DFT results

According to r²SCAN+D3(BJ), a neutral Au-on-Sc antisite (6-fold site) in Sc3AuO6 (space group P-1) (30-atom cell, from the pure elements) has a defect formation energy of 10.3 eV.